| compound | symmetry | functional | magnetic moment per atom [μB/atom] |
|---|---|---|---|
| Ag2Cr3Hf4Si3O24 | R32, no. 155 | r2SCAN | 0.0 |
| beryllium orthosilicate (Be2SiO4) | P-42m, no. 111 | r2SCAN | 0.0 |
| Zn3SiAs2Se2 | P-4m2, no. 115 | r2SCAN+rVV10 | 0.0 |
| Ag2ZnSiTe4 | I-42m, no. 121 | r2SCAN | 0.0 |